Simulation summary

| crystal | space group | system | method | remark | result |
|---|---|---|---|---|---|
| orthorhombic HfZrNbN3 | Imm2 | (010) slab, 9.0 Å slab | GGA-PBEsol | - | work function Φ 2.5 eV |
| tetragonal Nb2Cr2CN | P4mm | (110) slab, 6.4 Å slab | GGA-PBEsol | doubtful | mean density of states in a window of roughly ±0.2 eV centred on EF 0.645 states/eV per atom |
| BiCuSeO | P4/nmm | (100) surface, 9.7 Å film | SevenNet-0 (machine-learned potential) | - | surface formation energy 0.4 J/m² |
| tetragonal CsK3 | P4/mmm | (110) slab, 15.1 Å slab | GGA-PBEsol | doubtful | mean density of states in a window of roughly ±0.2 eV centred on EF 0.873 states/eV per atom |